Computed values

- CdHgTe2 (space group R3m): GGA-PBE lattice constant a 4.704 Å, lattice constant c 23.00 Å
- β-Ge3N4 (space group #176): GGA-PBE calculated widest gap near the Fermi level 2.110 eV, calculated gap between filled and empty levels 2.110 eV
- tetragonal BaO2: r²SCAN lattice constant a 3.809 Å, lattice constant c 6.858 Å, density 5.651 g/cm³, mean distance to the nearest neighbour 1.889 Å, shortest distance between two atoms 1.492 Å; vs measured: a = 3.806, c = 6.841 Å (C11), density 5.43 g/cm³ (tetragonal)
- PtNiGeSi (space group #99): MACE-MPA-0 (machine-learned potential) lowest optical phonon at the zone centre (negative if imaginary) 64.54 cm⁻¹
- YScCu2 (space group P4/mmm): AM05 volume 18.2 Å³/atom
- Mg2Zn4S3Te3 (space group Cm), (010) surface, 12.4 Å film: r²SCAN mean distance to the nearest neighbour 2.398 Å, distance between the film's outermost nuclei 11.44 Å, shortest distance between two atoms 2.244 Å
- Na3Sc3Ag6As4P2 (space group #150), neutral P vacancy, 36 atoms per supercell, pure elements as reference: LDA (remark: doubtful: it includes the strain energy of another functional's geometry) defect formation energy 3.16 eV
- ordered In0.75Ga0.25P0.75Sb0.25 (space group #25), substitutional Sn on the In site (next to 2 P and 2 Sb), 8.33% Sn-doped: GGA-PBEsol lattice constant a 4.164 Å, lattice constant b 8.526 Å, lattice constant c 5.870 Å, mean distance from the doped site to its 4 nearest neighbours 2.720 Å, change in volume per atom 0.434 %
- ordered PbS0.8Se0.2 (space group #12), (010) facet, 6.4 Å slab: rSCAN (remark: doubtful: it includes the strain energy of another functional's geometry) surface energy 0.58 J/m2
- Sc2TiSiO7 (space group #8): r²SCAN energy of formation -3.50 eV/atom
- CaZrCo4Si4 (space group #12), neutral Si on the Co site (site 1 of 2), 30-atom simulation cell: GGA-PBEsol density of states within about 0.4 eV of the Fermi level 0.579 states/eV per atom
- CoNi (space group R-3m), (10-10) surface, 4.9 Å film: GGA-PBEsol net moment 1.27 μB/atom
- ordered Cd0.5Zn0.5S (space group #156), (11-20) facet, 7.9 Å slab: HSE06@PBE calculated band gap 3.16 eV
- bcc Fe (space group #229), (111) facet, 7.4 Å slab: GGA-PBEsol density of states within about 0.2 eV of the Fermi level 1.090 states/eV per atom, spin polarisation near the Fermi level -16.94 %, largest spin moment on one atom 2.840 μB
- TiNbSi4 (space group F222), (110) surface, 8.3 Å film: GGA-PBEsol work function 4.26 eV
- MgHfRe2Fe2 (space group #6): AM05 net moment 0.29 μB/atom
- MgCdZnO3 (space group #156): SevenNet-l3i5 (machine-learned potential) bulk modulus 149 GPa
- rock-salt CaS, (110) facet, 10.0 Å slab: AM05 ionization energy 4.25 eV
- Al3PAs2 (space group Imm2), Ge substituting for P, 1 in 5: LDA lattice constant a 3.955 Å, lattice constant b 11.80 Å, lattice constant c 5.607 Å, mean distance from the doped site to its 4 nearest neighbours 2.430 Å, change in volume per atom 1.067 %
- ZrCrRu2 (space group #123), (110) facet, 6.7 Å slab: RPBE net moment 0.53 μB/atom
- ordered NiSe0.5Te0.5 (space group #99), nanosheet, 3 monolayers: PBE+D3(BJ) (remark: doubtful) work function 4.89 eV
- 4H-SiC (space group #186), (10-10) facet, 5.3 Å thick hydrogen-passivated film: PBE0@PBE electron affinity 1.20 eV
- ordered Sn0.75Ge0.25S0.125Se0.625Te0.25 (space group #6): rev-vdW-DF2 density 5.843 g/cm³, mean distance to the nearest neighbour 2.731 Å, lattice constant a 9.075 Å, lattice constant b 4.154 Å, lattice constant c 12.46 Å, β of the conventional cell 111.3 °
- Bi2Sb4Te9 (space group C2/m), sheet, 1 layer: PBE+D3(BJ) hole mass (harmonic mean over directions) 0.718 m_e
- WN (space group #186), (10-10) facet, 10.0 Å slab: r²SCAN (remark: doubtful: it includes the strain energy of another functional's geometry) surface energy 1.09 J/m2
- monoclinic KO3Cl, (010) facet, 11.2 Å slab: optB86b-vdW ionization energy 6.89 eV
- CoNi2Cu2 (space group #139), (110) facet, 3.5 Å slab: GGA-PBEsol surface energy 2.24 J/m2
- α-Ga2O3, (0001) facet, 9.0 Å slab: r²SCAN ionization energy 7.03 eV
- InBP2 (space group #156), (11-20) facet, 3.7 Å slab: GGA-PBE calculated smallest direct gap 0.912 eV
- MoSe2, nanosheet: HSE electron affinity 3.89 eV
- TiO2 (space group Pnma), (001) surface, 9.0 Å film: GGA-PBEsol electron affinity 4.00 eV; vs measured: TiO2 (rutile, P42/mnm): electron affinity 3.9 eV (approximate)
- ZnHgTe2 (space group P-4m2): HSE (remark: doubtful: it includes the strain energy of another functional's geometry) energy of mixing from HgTe and ZnTe in the F-43m structure 12.05 meV/atom